DFT results

* beta-silicon nitride, Ta_{Si}, charge 0, spin 1/2, about Cs symmetry, nucleus: Si with 4 N at 1.69 to 1.74 Å, 3.04 Å from the atom with the most spin, mean of 2 alike: PBEsol on HSE06 geometries atomic spin population (Voronoi partitioning) 0.014 electrons
* pristine AlN(10-10) after adsorption of 2.2 HCl/nm², reaction HCl(g) → HCl(surface, split or whole), lateral cell area of 0.93 nm²: RPA@PBEsol//r²SCAN+rVV10 (remark: not checked against measurements) avg. reaction energy, zero to current coverage -3.51 eV
* interstitial H near the interfaces of the HfO2/SiO2 stack on Si(110), 2.7 Å into the amorphous SiO2 from interface 4, the lower (110) face of Si against SiO2, bonded to 1 O at charge +1, bonded to 1 H at charge -1: r2SCAN (remark: one site in one model; a metastable level in HSE06; the defect moves or rebonds away from this site; its depth differs with its charge; the same calculation in HSE06 missed its lab check) +1/0 trap level above the silicon valence band edge 0.46 eV
* Ge(100)-(2×1):OH,H with one OH and one H per dimer and the OH groups aligned along one side of the row, reaction O-H* + SiMe3(NMe2) → O-SiMe3* + HNMe2 (first ligand exchange), 1.28 nm² slab cell: ωB97M-V//r²SCAN+rVV10 (remark: not checked against measurements) E_ads before reaction (negative = bound) -0.79 eV, energy of reaction between isolated reactants and isolated products -0.95 eV, energy change from separated reactants to products still adsorbed on the surface -1.29 eV, product desorption energy 0.35 eV
* removal of NH2 from gaseous Bi(NH2)3 to leave Bi(NH2)2: B2GP-PLYP-D3(BJ)//ωB97X-D3(BJ) (remark: not checked against measurements) BDE(0 K) 2.47 eV
* SiO2 on the polar planes of SiC (4H polytype), mean line of the regular C atoms inside the 4H-SiC in a stack: HSE06 ΔSCF (remark: one small model of the interface) E_B(C 1s) relative to E_VBM(4H-SiC), calibrated to one measured peak 281.51 eV
* organosilica glass (SiCOH) with Si:CH3 = 3:1 (model composition Si30C10O55H30), one Ne atom, at the bottleneck of one cell, in a ring of 13 Si and 13 O atoms, centered 1.55 Å from the nearest atom of the unperturbed glass, shortest contact Ne–H 2.25 Å: transition-state theory on r²SCAN+rVV10 (remark: not checked against measurements; the glass is a bond-switching model; uncertain by an order of magnitude or more; a real film may be far more permeable) cell-specific log10 permeability (mol/(m s Pa), dilute gas, T = 25 °C) -16.5, cell-specific log10 permeability (mol/(m s Pa), dilute gas, T = 200 °C) -15.4, cell-specific log10 permeability (mol/(m s Pa), dilute gas, T = 400 °C) -14.8
* P42/nmc-phase ZrO2 whose cation sites are 6.25% Sc and whose O sites are 1.56% vacant, the vacancies compensating the dopant, in-plane lattice fixed to the polar phase's (001) plane at -2% biaxial strain, most stable orientation of this phase, one Zr30Sc2O63 special quasirandom structure: r²SCAN+rVV10 Z*(Sc), mean 4.00 e, Z*(Zr), mean 5.44 e, Z*(O), mean -2.72 e
* rutile-structured TiO2 with 4 gallium substituted for titanium and 2 missing oxygen atoms per 8 formula units, most stable of the configurations tested, unstressed, P1 space group: HSE06 on r²SCAN+rVV10 geometries (remark: not checked against measurements; the rutile cell is probably only metastable) calculated energy gap 3.98 eV
* the gas-phase ion-pair formation e⁻ + SbH2Et → SbH2⁻ + C2H5⁺ + e⁻: ωB97M-V//ωB97X-D3(BJ) (remark: not checked against measurements) reaction threshold energy from thermochemistry at 0 K 8.92 eV
* CHCNH2(a) → CCNH2(a) + H(a) on the Co(0001) facet: rev-vdW-DF2 (remark: not checked against measurements) reaction energy at infinite separation of the adsorbed species 0.22 eV
* gaseous Mo(CO)(PH3), name: carbonyl(phosphine)molybdenum: PBE0-D3(BJ)//ωB97X-D3(BJ) (remark: the singlet is spin-contaminated, so the true gap is probably about twice this; a ground state's spin is unsure; the neutral has a lower form) relative electronic energy of the singlet (triplet = 0) 0.27 eV
* (11-20)-plane 180° domain wall of wz-AgI, {11-20} inversion domain boundary, biaxially strained by -3% in the plane normal to [0001]: r²SCAN+rVV10 (remark: not checked against measurements) ΔP between the adjacent domains 50.5 μC cm⁻²
* amorphous InGaZnO4 of low density (4.75 g/cm³), O atom (bonded to 2 Ga and 1 Zn at 1.87 to 1.91 Å), defect-free, quenched sample 5: r2SCAN (remark: such values missed their lab check; a learned potential made the glass) nuclear quadrupole coupling constant C_Q of ¹⁷O 5.89 MHz, electric-field-gradient (EFG) asymmetry η 0.28
* amorphous indium gallium zinc oxide with an atomic ratio of In:Ga:Zn = 1:1:4, In atom (with a share of the trapped electrons; neighbours O at 2.10, 2.33 and 2.34 Å; nearest metal Zn at 3.21 Å; 2.38 Å from the defect) at interstitial H (charge -1; as a hydroxyl; nearest metals In at 2.4 Å, Zn at 2.5 Å, In at 2.6 Å, Zn at 2.6 Å and Ga at 3.5 Å): r²SCAN ΔSCF (remark: not checked against measurements; a learned potential made the glass; it may ionize in a larger cell; metals trap two of the electrons, and in HSE06 such forms are almost never as stable as charge +1; without the cell's charged background, about 0.2 eV higher per unit of positive charge) In 3d XPS binding energy shift vs. the mean over In atoms in the defect-free film -0.74 eV
* amorphous indium gallium zinc oxide with an atomic ratio of In:Ga:Zn = 1:1:2, O atom (bonded to 2 In and 2 Zn; 2.65 Å from the defect) at interstitial H (charge -1; as H on metal; nearest metals Zn at 1.7 Å, Zn at 1.7 Å, Ga at 2.5 Å, Zn at 3.0 Å and Ga at 3.2 Å): LAK on r²SCAN geometries (remark: such values missed their lab check; a learned potential made the glass; usually not the lowest form at this charge; the sign means little, as η is near 1) nuclear quadrupole coupling constant C_Q of ¹⁷O 2.08 MHz
* molybdenum phosphide (P-6m2), unsupported 1.11-nm-thick nanosheet with (0001) faces, made, 7 atomic layers, symmetric P termination: PBEsol on rescaled r²SCAN geometries (remark: not checked against measurements) excess energy with respect to bulk at 0 K with black P as the reference for surplus atoms 0.224 eV/atom, E_excess/A_nominal at 0 K (surplus atoms vs. black P) 1.40 J m-2
* bcc tantalum, F hopping between interstitial positions, path: the lowest for long-range travel: RPBE E_m 0.40 eV
* amorphous oxide of In and Ga in the atomic ratio 1:2, O atom (bonded to 2 In and 2 Ga at 1.86 to 2.20 Å), quenched structure 1, no defects: r2SCAN (remark: such values missed their lab check; a learned potential made the glass) nuclear quadrupole coupling constant C_Q of ¹⁷O -2.68 MHz, electric-field-gradient (EFG) asymmetry η 0.54
* gas-phase reaction AuCl(NMe3) → AuCl + NMe3: a collision-limit estimate on CCSD(T)//PBE0-D3(BJ) (remark: not checked against measurements) upper-limit estimate of log10(k_∞ / s⁻¹) at T = 200 °C -5.4, upper-limit estimate of log10(k_∞ / s⁻¹) at T = 300 °C -1.3, upper-limit estimate of log10(k_∞ / s⁻¹) at T = 400 °C 1.6
* [SnF2(H2O)] + F⁻ = [SnF3]⁻ + H2O in water: r²SCAN-D4/SMD//B3LYP-D4 with no outer waters (remark: the same calculation in ωB97M-V/SMD missed its lab check; the method's mean absolute error on like measurements is 8.8 log units) log K for binding at 25 °C 17.8
* single Ru adatom on 1L-MoS2: transition-state theory on rev-vdW-DF2 with r²SCAN+rVV10's prefactor (remark: the same calculation in r2SCAN+rVV10 missed its lab check on barriers) jump rate per path along the easiest diffusion direction at 25 °C 0.00068 s⁻¹, jump rate per path along the easiest diffusion direction at 100 °C 1.1 s⁻¹, jump rate per path along the easiest diffusion direction at 250 °C 5000 s⁻¹, jump rate per path along the easiest diffusion direction at 400 °C 530000 s⁻¹
* oxygen vacancy with incorporated nitrogen near the interface between amorphous SiO2 and the amorphous InGaZnO4 beneath it, depth in a-InGaZnO4 = 0.8 Å, relative to interface 1: TASK (remark: one site in one model; a metastable level in HSE06; the glass itself may hold the carrier; the same calculation in HSE06 missed its lab check) ε(+1/0) − E_VBM, a-InGaZnO4 0.54 eV
* aqueous cleavage of the B-O bond of [B(OH)3-OSiH3]⁻ (a cluster model of borosilicate glass) by H3PO4, 3 additional explicit water molecules, 1 M etchant, dissociative pathway: r²SCAN-D4/SMD//B3LYP-D4 (remark: this method missed its lab check) Gibbs free energy of association of the separated reactants into the reactant complex at 25 °C -23.1 kJ/mol, Gibbs energy of the first transition state relative to the separated reactants (B-O breaks, 25 °C) -3.8 kJ/mol, free-energy change at 25 °C from the separated reactants to the intermediate with the bond broken and the site left vacant -46.5 kJ/mol, ΔG‡(TS2) with respect to the separated reactants for B–O bond formation at 25 °C -7.4 kJ/mol, ΔG(separated reactants → product complex) at 25 °C -14.6 kJ/mol
* reaction CN* → C* + N* on Ni/Si-terminated NiSi(010) (axes b < a < c): optB88-vdW//rev-vdW-DF2 (remark: not checked against measurements) reaction energy at infinite separation of the adsorbed species -0.47 eV
* amorphous In-Ga-Zn oxide (In:Ga:Zn = 1:3:2), Ga atom (neighbours O at 1.83, 1.85 and 1.92 Å; H at 1.57 Å; nearest metal Ga at 2.88 Å; 1.57 Å from the defect) at an O vacancy holding one H (charge -1; as H on metal; the missing O was bonded to 1 In and 3 Ga; nearest metals Ga at 1.8 Å, Ga at 2.2 Å, In at 2.2 Å, Ga at 2.4 Å and Ga at 3.0 Å): LAK ΔSCF on r²SCAN geometries (remark: not checked against measurements; a learned potential made the glass; metals trap two of the electrons, and in HSE06 such forms are almost never as stable as charge +1; includes a lasting rearrangement of the glass; without the cell's charged background, about 0.2 eV higher per unit of positive charge) Ga 2p XPS binding energy shift vs. the mean over Ga atoms in the defect-free film -0.19 eV
* reaction cyclo[CCCHCHCHCH]* → CHCHCHCHCC* on Si-terminated tetragonal WSi2(112): optB88-vdW//rev-vdW-DF2 (remark: the same calculation in rev-vdW-DF2 missed its lab check; the surface itself rearranges) activation energy (E_a) relative to the adsorbed reactant state 1.68 eV
* wurtzite GaN with 8.33% Lu on the cation sublattice, (0001) film, -3% biaxial strain, one Ga44Lu4N48 SQS, lowest-barrier unconstrained switching path found, 48 f.u.: r2SCAN (remark: not checked against measurements) energy barrier to polarisation reversal, ΔE_b 110.2 meV per formula unit
* LaPt5 (P6/mmm), r2SCAN structure: PBEsol v_F (Fermi-surface average) 5.10 ×10⁵ m/s
* gas-phase dissociative electron attachment e⁻ + Zr(CH2SiMe3)Cl3 → ZrCl3⁻ + CH2SiMe3: PBE0-D3(BJ)//ωB97X-D3(BJ) (remark: not checked against measurements; a ground state's spin is unsure) reaction threshold energy from thermochemistry at 0 K 1.85 eV
* wurtzite AlN with 25% Sc on the cation sublattice, (0001) film, -3% biaxial strain, one Al36Sc12N48 SQS, single-domain: LDA (remark: not checked against measurements) e33 1.53 C/m², e31 -0.83 C/m², e15 -0.52 C/m², e31,f -1.52 C/m²
* amorphous oxide of In and Zn in the atomic ratio 1:3, Zn atom (bonded to 4 O at 1.91 to 2.05 Å), quenched structure 2, no defects: r²SCAN with semicore states (remark: such values missed their lab check; a learned potential made the glass) ⁶⁷Zn NMR quadrupolar coupling parameter C_Q -20.2 MHz